First-principles data

Within transition-state theory on ωB97M-V//r2SCAN+rVV10, the reaction O-H* + HfCl4 → O-HfCl3* + HCl at a full inhibitor layer of aniline (bound by aniline + OH* → C6H6N* + H2O; 4.6 per nm²), less one molecule per cell, on hydroxylated monoclinic HfO2(-111), with 2.3 terminal OH and 2.3 bridging OH per nm² (1.31 nm² cell, gas at 10 Pa) (remark: not checked against measurements; with estimated vibrations) is found to have a log10 of the net rate per site in s⁻¹ at 150 °C, ignoring competing reactions of -1.7, a log10 of the net rate per site in s⁻¹ at 250 °C, ignoring competing reactions of -1.7 and a log10 of the net rate per site in s⁻¹ at 350 °C, ignoring competing reactions of -1.6.
Within transition-state theory on r2SCAN+rVV10, the reaction C4H7O2* + H2O → nPrCOOH + OH* at a full inhibitor layer of butanoic acid (bound by nPrCOOH → C4H7O2* + ½ H2; 6.3 per nm²) on clean Ru(0001) surface (lateral cell area 1.57 nm², under 10 Pa of gas) (remark: this method missed its lab check on layers' densities and losses; includes a rearrangement of the surface; the saddle may be that of another motion) is found to have a log10 of the net rate per site in s⁻¹ at 150 °C, ignoring competing reactions of -12.0, a log10 of the net rate per site in s⁻¹ at 250 °C, ignoring competing reactions of -8.2, a log10 of the net rate per site in s⁻¹ at 350 °C, ignoring competing reactions of -5.7 and a log10 of the net rate per site in s⁻¹ at 450 °C, ignoring competing reactions of -3.9.
Within transition-state theory on optB88-vdW//r2SCAN+rVV10, the reaction O-H* + Al(iBu)3 → O-Al(iBu)2* + isobutane (Al(iBu)3 = triisobutylaluminium) at a full inhibitor layer of (dimethylamino)trimethylsilane (bound by SiMe3(NMe2) + H* → SiC3H9* + C2H7N; 0.7 per nm²) on methylated amorphous SiO2 as a model for SiOCH, with 2.8 Si–CH3 nm⁻² and 1.4 OH nm⁻² (lateral cell area 1.45 nm², under 10 Pa of gas) (remark: not checked against measurements; one patch of a glass that a learned potential made; the slab may have a lower form; with estimated vibrations) is found to have a log10 of the net rate per site in s⁻¹ at 150 °C, ignoring competing reactions of -8.0, a log10 of the net rate per site in s⁻¹ at 250 °C, ignoring competing reactions of -7.2 and a log10 of the net rate per site in s⁻¹ at 350 °C, ignoring competing reactions of -6.6.
Within transition-state theory on rev-vdW-DF2//r2SCAN+rVV10, the reaction Ru(tmm)(CO)3 → Ru(CO)3* + tmm* (Ru(tmm)(CO)3 = tricarbonyl(trimethylenemethane)ruthenium) at a full inhibitor layer of isopropanol (bound by iPrOH → C3H7O* + ½ H2; 3.4 per nm²), less one molecule per cell, on clean Cu(111) surface (lateral cell area 1.48 nm², under 10 Pa of gas) (remark: not checked against measurements; from a constrained structure, not a true saddle; the inhibitors move aside, over an unknown barrier; the product can fall back, so it assumes a further step that takes 1 s; the top may be a constrained point on the way into the layer; with estimated vibrations) is found to have a log10 of the net rate per site in s⁻¹ at 150 °C, ignoring competing reactions of -12.1, a log10 of the net rate per site in s⁻¹ at 250 °C, ignoring competing reactions of -12.3 and a log10 of the net rate per site in s⁻¹ at 350 °C, ignoring competing reactions of -12.4.
The reaction WOCl4 → WOCl3* + Cl* at a full inhibitor layer of butanethiol (bound by BuSH → C4H9S* + ½ H2; 6.1 per nm²), less one molecule per cell, on bare W(110) (1.48 nm² cell, gas at 10 Pa) was studied in transition-state theory on r2SCAN+rVV10 (remark: not checked against measurements; a lower path may exist; from a constrained structure, not a true saddle; its electronic state is in doubt; the adsorbed precursor is ionized, so this holds only at about one per cell; the inhibitors move aside, over an unknown barrier; the product can fall back, so it assumes a further step that takes 1 s; the rate leaves out the wait in a deeper state, so may be far too fast; the reference layer relaxed to a lower form; the top may be a constrained point on the way into the layer; with estimated vibrations), where its log10 of the net rate per site in s⁻¹ at 250 °C, ignoring competing reactions equals 4.1, its log10 of the net rate per site in s⁻¹ at 400 °C, ignoring competing reactions equals 3.6 and its log10 of the net rate per site in s⁻¹ at 550 °C, ignoring competing reactions equals 0.7.
The reaction [C8H17O3P]H* + MoCl5 → [C8H17O3P]MoCl4* + HCl at a full inhibitor layer of octylphosphonic acid (bound by OctPO3H2 → PC8H18O3* + ½ H2; 5.0 per nm²) on TiN(100) (clean surface) (lateral cell area 1.78 nm², under 10 Pa of gas) was studied in transition-state theory on rev-vdW-DF2//r2SCAN+rVV10 (remark: not checked against measurements; a higher saddle may lie on the way; the adsorbed precursor is ionized, so this holds only at about one per cell; with estimated vibrations), where its log10 of the net rate per site in s⁻¹ at 250 °C, ignoring competing reactions equals -12.0, its log10 of the net rate per site in s⁻¹ at 400 °C, ignoring competing reactions equals -9.9 and its log10 of the net rate per site in s⁻¹ at 550 °C, ignoring competing reactions equals -8.4.